formula, symmetry, system, theory, remark, result
a bilayer of GaSe-type GaInSe2 (Se-In-Ga-Se from the bottom) on GaSe-type GaInSe2 (Se-Ga-In-Se from the bottom) with its upper layer shifted 1/6 of the cell's long diagonal from AbbA AbbA stacking, -, "sites lettered from the bottom, anions in capitals, AbbA BccB is at 1/3", r2SCAN+rVV10, not checked against measurements, energy relative to AbbA BccB stacking 44.56 meV per unit cell; interlayer spacing between the facing atomic planes 3.565 Å; electrostatic potential step (vacuum above minus below) 0.2 mV
monoclinic HfO2, P21/c, "interstitial H next to interstitial O, net spin 1 μB at charge -2 and 0 μB at charge -3, in a metastable form at charge -2", HISS, one charge is never the lowest (negative U); the pair isn't bound at some charges; the host also self-traps holes; such values missed their lab check, emission width at 0 K (hole capture at charge -3) 0.59 eV
amorphous In-Zn oxide (In:Zn = 1:2), -, "Zn atom (bonded to 4 O; 2.46 Å from the defect) at an O vacancy holding one H (charge +1; as H on metal; the missing O was bonded to 4 Zn; nearest metals Zn at 1.9 Å, Zn at 1.9 Å, Zn at 2.0 Å, Zn at 2.5 Å and Zn at 3.5 Å)", LAK on r2SCAN geometries, such values missed their lab check; a learned potential made the glass, quadrupole coupling C_Q of ⁶⁷Zn -18.4 MHz
cubic TeZn, F-43m, "interstitial H atom (H_i), μ_tot(q = +1) = 0 μB, μ_tot(q = 0) = 1 μB", HISS, one charge is never the lowest (negative U); such values missed their lab check, "relaxation energy (charge +1, from the geometry of charge 0) 0.82 eV; Huang Rhys factor (charge +1, from the geometry of charge 0) 36; effective phonon energy (charge +1, along the +1/0 configuration coordinate) 22 meV; relaxation energy (charge 0, from the geometry of charge +1) 0.80 eV; Huang Rhys factor (charge 0, from the geometry of charge +1) 35; effective phonon energy (charge 0, along the +1/0 configuration coordinate) 22 meV"
the reaction (CH3)3CNH2* → CH3C(CH2)(CH3)NH2* + H* on Ru(0001) precovered with 1.9 chd per nm², -, "1.59 nm² cell, chd: 1,3-cyclohexadiene", harmonic transition-state theory on rev-vdW-DF2, "this method missed its lab check on clean surfaces' barriers; any barrier to entering the layer is left out; may be too fast, as any rise to the separated fragments isn't counted", "log10 of the reaction probability per collision from the gas (300 °C, if the layer doesn't block it) -0.4"
"fluorinated wurtzite ZnO(10-10), with 11.9 F per nm²", -, "ligand transfer F* + CF3COOH → CF3COO* + HF, which hands CF3COO to a top Zn atom (originally bonded to 4 F and 1 O), 1.34 nm² cell", r2SCAN+rVV10, "the saddle may be that of another motion; the surface is metastable, as it has a lower form", "O-Zn distance at the transition state (a bond that the reaction forms) 1.95 Å; H-F distance at the transition state (a bond that the reaction forms) 1.04 Å; H-O distance at the transition state (a bond that the reaction breaks) 1.34 Å; F-Zn distance at the transition state (a bond that the reaction breaks, shorter of two) 2.01 Å; F-Zn distance at the transition state (a bond that the reaction breaks, longer of two) 4.08 Å; lower bound on the transition state's imaginary frequency 25 cm-1"
Al5O12Y3 garnet, -, "Au on the Al site (Au_Al), Wyckoff 24d, CN = 4 (O), d_avg = 1.77 Å", HSE06, this charge state isn't settled, "distance from the Au atom to its nearest neighbour, O (charge -1) 1.96 Å; displacement of the Au atom from the lattice site (charge -1) 0.56 Å; distance from the Au atom to its nearest neighbour, O (charge -2) 1.98 Å; displacement of the Au atom from the lattice site (charge -2) 0.60 Å"
β-Si3N4(0001) with NH2 and NH coverages of 6.0 and 6.0 nm⁻², -, "band of the N-H stretch of hydrogen-bonded NH2 bonded to Hf and Si (the lower in wavenumber of 2 such; one mode per cell) at the reacting site before the step N-HfCl2(NH2)* + NH3 → N-HfCl(NH2)2* + HCl (earlier: HfCl4 binds at N-H and loses Cl as HCl, then NH3 replaces the grafted group's Cl with NH2, releasing HCl), 1.5 nm² surface cell", PBEsol, not checked against measurements, "infrared intensity (per cell, field normal to the surface) 17 km/mol"
"initially bare rutile SnO2(110), after replacing 3.1 O per nm² by S", -, "reaction O(surface) + H2S(g) → S(surface) + H2O(g), 1.29 nm² supercell", RPBE//r2SCAN+rVV10, not checked against measurements; sensitive to the slab's thickness, mean reaction energy (from zero up to this coverage) -0.40 eV; mean reaction energy (from 2.3 per nm² up to this coverage) -0.21 eV
"Na-doped ZnO in the planar-constrained layered hexagonal phase (8.33% cation substitution, compensating vacancies at 4.17% of O sites)", -, "σ = 0, single SQS configuration, Zn44Na4O46", HSE06 on r2SCAN+rVV10 geometries, not checked against measurements, highest filled level relative to the wurtzite phase's (aligned at the anions) -0.03 eV; lowest empty level relative to the wurtzite phase's (aligned at the anions) -0.12 eV
"TiO2(001) (anatase, hydroxylated, terminal OH at 4.7 nm⁻²)", -, "Cl atom (bonded to Mo) of intact adsorbed MoO2Cl2, adsorbed at a surface density of 0.78 × 10¹⁴ per cm²", r2SCAN on r2SCAN+rVV10 geometries, the real surface's full reconstruction is left out, "Bader charge of Cl (ground state) -0.45 e; Bader charge of Cl (with the core hole, counting its charge) 0.14 e; adsorbate's gain of Bader electrons with the core hole (which overstates the charge transfer) 0.26"
"transfer of one hydrogen atom from CH3OH* to the surface, leaving CH2OH*, on Rh(211) initially covered with 1.7 EtCp groups/nm²", -, supercell area of 1.78 nm², RPBE//rev-vdW-DF2, the clean surface's cell may differ in width, "energy of the transition state less that on the clean surface, both relative to the gas 0.23 eV"
amorphous In-Ga-O with In:Ga = 1:1, -, "Ga atom (bonded to 5 O; to 4 O without the defect; 3.51 Å from the defect) at an O vacancy (charge 0; the missing O was bonded to 1 In and 2 Ga; nearest metals In at 1.3 Å, Ga at 1.6 Å, In at 3.5 Å, Ga at 3.5 Å and Ga at 3.5 Å)", r2SCAN, not checked against measurements; a learned potential made the glass; includes a lasting rearrangement of the glass; with the core hole its sign may differ, initial-state Ga 1s binding-energy shift (relative to its element's mean in the defect-free film) 0.48 eV; initial-state Ga 1s binding-energy shift (relative to the same atom without the defect) 0.06 eV
a-In–Ga–Zn–O with cation ratio In:Ga:Zn = 3:1:1, -, "O atom (bonded to 3 In; to 3 In and 1 Ga without the defect; 3.40 Å from the defect) at interstitial H (charge +1; as a hydroxyl; nearest metals In at 2.4 Å, Zn at 2.6 Å, In at 2.6 Å, In at 2.9 Å and Ga at 3.0 Å)", HSE06 on r2SCAN geometries, such values missed their lab check; a learned potential made the glass, quadrupole coupling C_Q of ¹⁷O 4.29 MHz
cubic AlFe, Pm-3m, "stretched along [100], otherwise unconstrained", RPBE, not checked against measurements; in r2SCAN an instability sets in before the peak, engineering tensile strain at the peak stress 15 %
amorphous In-Zn oxide (In:Zn = 1:5), -, "O atom (bonded to 2 In and 2 Zn at 1.93 to 2.24 Å), defect-free, quenched sample 4", r2SCAN, "such values missed their lab check; a learned potential made the glass; the sign means little, as η is near 1", quadrupole coupling C_Q of ¹⁷O -3.13 MHz; field-gradient asymmetry η 0.98